Computed values

Ba3InSi in C2/m | DFT-r2SCAN | plasma frequency: 2.07 eV | rms Fermi velocity: 3.53 ×10⁵ m/s | resistivity times mean free path: 46.7 ×10⁻¹⁶ Ω m² | lowest plasma frequency: 0.77 eV | highest plasma frequency: 3.31 eV | resistivity times mean free path along best axis: 19.4 ×10⁻¹⁶ Ω m²
V8Al4CN3 in P-3m1 | DFT-r2SCAN | plasma frequency: 2.89 eV | rms Fermi velocity: 2.61 ×10⁵ m/s | resistivity times mean free path: 17.6 ×10⁻¹⁶ Ω m² | lowest plasma frequency: 0.93 eV | highest plasma frequency: 3.47 eV | resistivity times mean free path along best axis: 12.4 ×10⁻¹⁶ Ω m²
Sc3PSe2 in C2/m | DFT-r2SCAN | plasma frequency: 3.64 eV | rms Fermi velocity: 4.61 ×10⁵ m/s | resistivity times mean free path: 18.0 ×10⁻¹⁶ Ω m² | lowest plasma frequency: 3.05 eV | highest plasma frequency: 3.94 eV | resistivity times mean free path along best axis: 15.5 ×10⁻¹⁶ Ω m²
ScFe12 in I4/mmm | DFT-r2SCAN | plasma frequency: 3.90 eV | rms Fermi velocity: 3.91 ×10⁵ m/s | resistivity times mean free path: 16.0 ×10⁻¹⁶ Ω m² | lowest plasma frequency: 3.79 eV | highest plasma frequency: 4.13 eV | resistivity times mean free path along best axis: 12.9 ×10⁻¹⁶ Ω m²
CoNi2Pt3 in Cmmm | DFT-r2SCAN | plasma frequency: 6.13 eV | rms Fermi velocity: 4.50 ×10⁵ m/s | resistivity times mean free path: 7.79 ×10⁻¹⁶ Ω m² | lowest plasma frequency: 5.58 eV | highest plasma frequency: 6.40 eV | resistivity times mean free path along best axis: 6.93 ×10⁻¹⁶ Ω m²
La2Ru2Al3 in C2/m | DFT-r2SCAN | plasma frequency: 3.01 eV | rms Fermi velocity: 3.62 ×10⁵ m/s | resistivity times mean free path: 22.0 ×10⁻¹⁶ Ω m² | lowest plasma frequency: 2.37 eV | highest plasma frequency: 3.69 eV | resistivity times mean free path along best axis: 16.6 ×10⁻¹⁶ Ω m²
V10Si6P in P-31m | DFT-r2SCAN | plasma frequency: 2.45 eV | rms Fermi velocity: 2.16 ×10⁵ m/s | resistivity times mean free path: 19.0 ×10⁻¹⁶ Ω m² | lowest plasma frequency: 2.43 eV | highest plasma frequency: 2.50 eV | resistivity times mean free path along best axis: 18.9 ×10⁻¹⁶ Ω m²
Zr6ZnO in P-1 | DFT-r2SCAN | plasma frequency: 2.35 eV | rms Fermi velocity: 2.63 ×10⁵ m/s | resistivity times mean free path: 25.1 ×10⁻¹⁶ Ω m² | lowest plasma frequency: 2.02 eV | highest plasma frequency: 2.55 eV | resistivity times mean free path along best axis: 21.4 ×10⁻¹⁶ Ω m²
La3RhGa3Sn2 in P-62m | DFT-r2SCAN | plasma frequency: 2.80 eV | rms Fermi velocity: 4.30 ×10⁵ m/s | resistivity times mean free path: 27.9 ×10⁻¹⁶ Ω m² | lowest plasma frequency: 2.39 eV | highest plasma frequency: 3.47 eV | resistivity times mean free path along best axis: 17.0 ×10⁻¹⁶ Ω m²
SrAu3Al2 in Cmcm | DFT-r2SCAN | plasma frequency: 3.94 eV | rms Fermi velocity: 5.61 ×10⁵ m/s | resistivity times mean free path: 19.5 ×10⁻¹⁶ Ω m² | lowest plasma frequency: 3.51 eV | highest plasma frequency: 4.39 eV | resistivity times mean free path along best axis: 16.5 ×10⁻¹⁶ Ω m²
Pd3AgZn in C2/m | DFT-r2SCAN | plasma frequency: 5.46 eV | rms Fermi velocity: 7.26 ×10⁵ m/s | resistivity times mean free path: 12.9 ×10⁻¹⁶ Ω m² | lowest plasma frequency: 4.36 eV | highest plasma frequency: 6.11 eV | resistivity times mean free path along best axis: 9.83 ×10⁻¹⁶ Ω m²
La7NiPt4 in Cm | DFT-r2SCAN | plasma frequency: 2.25 eV | rms Fermi velocity: 2.63 ×10⁵ m/s | resistivity times mean free path: 27.7 ×10⁻¹⁶ Ω m² | lowest plasma frequency: 2.11 eV | highest plasma frequency: 2.49 eV | resistivity times mean free path along best axis: 23.8 ×10⁻¹⁶ Ω m²
Sc2MnPdC in P4/mmm | DFT-r2SCAN | plasma frequency: 3.65 eV | rms Fermi velocity: 4.33 ×10⁵ m/s | resistivity times mean free path: 17.3 ×10⁻¹⁶ Ω m² | lowest plasma frequency: 3.23 eV | highest plasma frequency: 4.37 eV | resistivity times mean free path along best axis: 13.4 ×10⁻¹⁶ Ω m²
HgTl in Pm-3m | DFT-r2SCAN | plasma frequency: 8.29 eV | rms Fermi velocity: 11.8 ×10⁵ m/s | resistivity times mean free path: 8.98 ×10⁻¹⁶ Ω m²
Ca2Au3Ga4Sb in P-4m2 | DFT-r2SCAN | plasma frequency: 4.72 eV | rms Fermi velocity: 7.69 ×10⁵ m/s | resistivity times mean free path: 17.7 ×10⁻¹⁶ Ω m² | lowest plasma frequency: 3.46 eV | highest plasma frequency: 5.23 eV | resistivity times mean free path along best axis: 14.4 ×10⁻¹⁶ Ω m²
BaAu2Al3 in C2/m | DFT-r2SCAN | plasma frequency: 4.19 eV | rms Fermi velocity: 6.42 ×10⁵ m/s | resistivity times mean free path: 20.0 ×10⁻¹⁶ Ω m² | lowest plasma frequency: 2.24 eV | highest plasma frequency: 5.80 eV | resistivity times mean free path along best axis: 10.9 ×10⁻¹⁶ Ω m²
Mg5Au4In in P4/mmm | DFT-r2SCAN | plasma frequency: 7.87 eV | rms Fermi velocity: 12.7 ×10⁵ m/s | resistivity times mean free path: 10.5 ×10⁻¹⁶ Ω m² | lowest plasma frequency: 6.91 eV | highest plasma frequency: 8.31 eV | resistivity times mean free path along best axis: 9.43 ×10⁻¹⁶ Ω m²
GaGeSb in P-3m1 | r2SCAN+rVV10 | plasma frequency: 1.06 eV | rms Fermi velocity: 4.35 ×10⁵ m/s | resistivity times mean free path: 210 ×10⁻¹⁶ Ω m² | lowest plasma frequency: 0.78 eV | highest plasma frequency: 1.18 eV | resistivity times mean free path along best axis: 182 ×10⁻¹⁶ Ω m²
YZnGe2 in I4/mmm | DFT-r2SCAN | plasma frequency: 4.51 eV | rms Fermi velocity: 7.21 ×10⁵ m/s | resistivity times mean free path: 19.1 ×10⁻¹⁶ Ω m² | lowest plasma frequency: 3.59 eV | highest plasma frequency: 4.91 eV | resistivity times mean free path along best axis: 17.2 ×10⁻¹⁶ Ω m²
YRh2Sn in Fm-3m | DFT-r2SCAN | plasma frequency: 4.33 eV | rms Fermi velocity: 5.19 ×10⁵ m/s | resistivity times mean free path: 14.6 ×10⁻¹⁶ Ω m² | spin polarisation of current: 56 %
Sr8Ga2Al in C2/m | DFT-r2SCAN | plasma frequency: 1.22 eV | rms Fermi velocity: 2.75 ×10⁵ m/s | resistivity times mean free path: 99.0 ×10⁻¹⁶ Ω m² | lowest plasma frequency: 0.85 eV | highest plasma frequency: 1.48 eV | resistivity times mean free path along best axis: 67.7 ×10⁻¹⁶ Ω m²
La3RuPt2 in P4/mmm | DFT-r2SCAN | plasma frequency: 4.08 eV | rms Fermi velocity: 5.86 ×10⁵ m/s | resistivity times mean free path: 18.5 ×10⁻¹⁶ Ω m² | lowest plasma frequency: 3.71 eV | highest plasma frequency: 4.74 eV | resistivity times mean free path along best axis: 15.3 ×10⁻¹⁶ Ω m²
FeRu3 in Pmm2 | DFT-r2SCAN | plasma frequency: 4.16 eV | rms Fermi velocity: 3.31 ×10⁵ m/s | resistivity times mean free path: 10.5 ×10⁻¹⁶ Ω m² | lowest plasma frequency: 3.56 eV | highest plasma frequency: 4.89 eV | resistivity times mean free path along best axis: 8.09 ×10⁻¹⁶ Ω m²
Ta2Mn5AlB2 in P4/mbm | DFT-r2SCAN | plasma frequency: 2.83 eV | rms Fermi velocity: 3.05 ×10⁵ m/s | resistivity times mean free path: 22.0 ×10⁻¹⁶ Ω m² | lowest plasma frequency: 1.94 eV | highest plasma frequency: 4.07 eV | resistivity times mean free path along best axis: 12.3 ×10⁻¹⁶ Ω m²